Calculated properties

Q: What does r²SCAN give for Ag$_{12}$Sn$_{2}$BiP (I4/mmm)?
A: The N(E) within ~0.4 eV of E$_{F}$ is 0.281 states/eV per atom.

Q: What does WC give for Ta$_{5}$Nb (P$\bar{3}$m1)?
A: The N(E) within ~0.2 eV of E$_{F}$ is 1.303 states/eV per atom.

Q: What does GGA-PBEsol give for cesium germanium bromide (P4/mmm) (remark: doubtful: the k-mesh, or the interpolation on it, may be too coarse)?
A: The onset energy of strong light absorption (abs. coeff. 10/μm) is 1.460 eV, the reflectance (589 nm) is 29.56 %, the RI at 589 nm is 2.867 and the absorption index k at 589 nm is 1.152.

Q: What does PET-OMat-S (machine-learned potential) give for Fe$_{3}$Co$_{2}$PdNi$_{6}$ (Pm)?
A: The compression modulus is 173 GPa.

Q: What does MACE-MPA-0 (machine-learned potential) give for Pb$_{3}$Hg$_{3}$SeTe$_{5}$ (Cm)?
A: The formation energy per atom is -0.23 eV per atom.

Q: What does mTASK give for Lu$_{2}$C$_{3}$N$_{6}$ (C2/m)?
A: The calculated bandgap energy is 4.31 eV.

Task: estimate the MACE-MPA-0 (machine-learned potential) result for BaZrSnO$_{5}$ (C2/c).
Answer: formation energy per atom -2.71 eV per atom

Q: What does r2SCAN+rVV10 give for HfHgS$_{2}$ (R$\bar{3}$m)?
A: The average volume per atom is 24.4 Å³/atom.

Task: estimate the GGA-PBEsol result for zinc antimonate (C2/m) (in the ZnV$_{2}$O$_{6}$ lattice) (remark: doubtful).
Answer: harmonic average of the effective mass of holes over crystal directions 1.248 mₑ

Task: estimate the r²SCAN result for Cr$_{6}$Al$_{2}$O (P$\bar{3}$m1).
Answer: N(E) within ~0.2 eV of E$_{F}$ 0.772 states/eV per atom

Q: What does r2SCAN+rVV10 give for Zr$_{2}$HfCu$_{3}$ (P4/mmm)?
A: The calculated bandgap energy is 0.00 eV.

Task: estimate the SevenNet-0 (machine-learned potential) result for Y$_{2}$WMoGe$_{2}$C (Cm) (remark: without LO-TO splitting).
Answer: highest phonon wavenumber at q = 0 (without LO–TO splitting) 501 cm^-1